DFT results

formula, method, remark, segregation energy from the energetically most favorable site in bulk ruthenium (negative if exothermic) [eV]
Zr diffusion along the Σ7 (21-30)[0001] symmetric tilt grain boundary in hcp Ru, DFT (PBEsol), the same calculation in r2SCAN missed its lab check, -2.24